First-principles data

Crystal & Case & Theory & Remark & Log10 of the reaction probability per collision (100 °C, high-pressure limit) & Log10 of the reaction probability per collision (200 °C, high-pressure limit) & Log10 of the reaction probability per collision (300 °C, high-pressure limit) & Log10 of the reaction probability per collision (400 °C, high-pressure limit) \\
\hline
gas-phase ligand exchange TiH(CH3)Cp2 + SiH4 → TiH2Cp2 + SiH3CH3 & - & transition-state theory with Eckart tunneling on ωB97M-V//ωB97X-D3(BJ) & not checked against measurements & -16.1 & -14.0 & -12.6 & -11.6 \\
the gas-phase oxidative addition PtCl2(CO)2 + PH3 → PtH(PH2)Cl2(CO)2 & - & transition-state theory with Eckart tunneling on ωB97M-V//ωB97X-D3(BJ) & this method missed its lab check on rates; may be far slower at low pressure & -23.3 & -19.3 & -16.6 & -14.7 \\
SiH$_{3}$Br + AlH$_{3}$ → SiH$_{4}$ + AlH$_{2}$Br (gas-phase ligand exchange) & - & transition-state theory with Eckart tunneling on ωB97M-V//ωB97X-D3(BJ) & not checked against measurements; overstated, as the saddle lies below the reactants & -4.2 & -4.0 & -3.9 & -3.8 \\
gas-phase formation of Ta(OH)$_{4}$I and HI from Ta(OH)$_{3}$I$_{2}$ and H$_{2}$O by protonolysis & - & transition-state theory with Eckart tunneling on ωB97M-V//ωB97X-D3(BJ) & this method missed its lab check on rates; overstated, as the saddle lies below the reactants & -2.3 & -3.0 & -3.3 & -3.6 \\
the gas-phase abstraction Ir(acac)(cod) + CH3 → Ir(cyclo[CH2CH2CHCHCH2CHCHCH])(acac) + CH4 & acac: acetylacetonate, cod: 1,5-cyclooctadiene & transition-state theory with Eckart tunneling on ωB97M-V//ωB97X-D3(BJ) & not checked against measurements & -8.3 & -7.6 & -7.0 & -6.5 \\
gas-phase protolysis Ru(Me-amd)2(CO)2 + H2O2 → Ru(Me-amd)(OOH)(CO)2 + HMe-amd & HMe-amd: N,N'-dimethylacetamidine, Me-amd: N,N'-dimethylacetamidinate & transition-state theory with Eckart tunneling on ωB97M-V//ωB97X-D3(BJ) & this method missed its lab check on rates & -9.8 & -9.0 & -8.4 & -7.9 \\
gas-phase ligand exchange PtH2(MeCp)(CH3) + SiH4 → PtH3(MeCp) + SiH3CH3 & - & transition-state theory with Eckart tunneling on ωB97M-V//ωB97X-D3(BJ) & not checked against measurements; a far lower saddle may exist & -32.4 & -26.5 & -22.6 & -19.9 \\
gas-phase formation of Al(CH$_{3}$O)$_{3}$ and CH$_{4}$ from Al(CH$_{3}$O)$_{2}$(CH$_{3}$) and CH$_{3}$OH by protonolysis & - & transition-state theory with Eckart tunneling on ωB97M-V//ωB97X-D3(BJ) & this method missed its lab check on rates; overstated, as the saddle lies below the reactants & -4.2 & -4.4 & -4.5 & -4.6 \\
the gas-phase protolysis WBr5 + HI → WBr4I + HBr & - & transition-state theory with Eckart tunneling on ωB97M-V//ωB97X-D3(BJ) & this method missed its lab check on rates; strong spin-orbit coupling is left out & -7.9 & -7.2 & -6.7 & -6.3 \\
abstraction reaction Zn(C$_{2}$H$_{5}$)$_{2}$ + O → Zn(C$_{2}$H$_{4}$)(C$_{2}$H$_{5}$) + OH in the gas phase & - & transition-state theory with Eckart tunneling on ωB97M-V//ωB97X-D3(BJ) & in ωB97M-V at 300 °C it's limited by collisions, so only an upper bound; overstated, as the saddle lies below the reactants; the pair may be trapped as a complex & 0.0 & 0.0 & 0.0 & 0.0 \\
gas-phase reaction Hf(CH3O)(MeCp)2(CH3) + B(OH)(OSiH3)2 → Hf(OB(OSiH3)2)(CH3O)(MeCp)2 + CH4 & second reactant: a molecular model of boron's hydroxyl; surface modeled: silica & transition-state theory with Eckart tunneling on ωB97M-V//ωB97X-D3(BJ) & not checked against measurements; another of the model's groups binds in the highest saddle, which may lie too low & -10.8 & -10.5 & -10.2 & -9.9 \\
vapor-phase protolysis Ir(cod)Cp + CH$_{3}$OH -> Ir(CH$_{3}$O)(cod) + CpH & cod: 1,5-cyclooctadiene & transition-state theory with Eckart tunneling on ωB97M-V//ωB97X-D3(BJ) & this method missed its lab check on rates & -26.1 & -20.4 & -17.0 & -15.1 \\
gas-phase formation of SiHI$_{3}$ and HCl from SiHClI$_{2}$ and HI by protonolysis & - & transition-state theory with Eckart tunneling on ωB97M-V//ωB97X-D3(BJ) & this method missed its lab check on rates & -27.8 & -22.8 & -19.5 & -17.1 \\
gas-phase OA reaction Rh(hfac)(CO)$_{2}$ + SiH$_{2}$Cl$_{2}$ ⟶ RhH(SiHCl$_{2}$)(hfac)(CO)$_{2}$ & hfac: hexafluoroacetylacetonate & transition-state theory with Eckart tunneling on ωB97M-V//ωB97X-D3(BJ) & this method missed its lab check on rates; may be far slower at low pressure & -12.5 & -11.2 & -10.2 & -9.6 \\
gas-phase formation of SiF$_{3}$N(CH$_{3}$)$_{2}$ and HF from SiF$_{4}$ and HN(CH$_{3}$)$_{2}$ by protonolysis & - & transition-state theory with Eckart tunneling on ωB97M-V//ωB97X-D3(BJ) & this method missed its lab check on rates & -16.5 & -14.1 & -12.4 & -11.3 \\
TaI$_{5}$ + SiH(CH$_{3}$)$_{3}$ → TaHI$_{4}$ + SiI(CH$_{3}$)$_{3}$ (gas-phase ligand exchange) & - & transition-state theory with Eckart tunneling on ωB97M-V//ωB97X-D3(BJ) & not checked against measurements & -11.1 & -10.0 & -9.3 & -8.8 \\